ωB97X-D3(BJ) run on gas-phase formation of WOF₃I and SiH₂FI from WOF₄ and SiH₂I₂ via ligand exchange finished: length of the reacting W–F bond in the first reactant = 1.85 angstrom, Mayer bond order of the reacting W-F bond in the first reactant = 1.02, W partial charge in the first reactant (Hirshfeld scheme) = 1.01 e, reacting Si-I bond distance in reactant 2 = 2.41 angstrom, Si–I Mayer bond order in the second reactant (reacting bond) = 1.18, charge on the silicon centre in the second reactant by Hirshfeld partitioning = 0.24 e
ωB97X-D3(BJ) run on the reactant complex of the gas-phase protolysis WOF4 + CH3CH2OH → WO(CH3CH2O)F3 + HF, singlet finished: length of the W–F bond that is cleaved in the reaction = 1.87 angstrom, Mayer bond order of the W–F bond broken in the reaction = 0.98, length of the H–O bond that is cleaved in the reaction = 0.97 angstrom, Mayer bond order of the H–O bond broken in the reaction = 0.95, tungsten–oxygen distance for the bond that the reaction forms = 2.34 angstrom, tungsten-oxygen bond order from Mayer analysis for the bond that the reaction forms = 0.26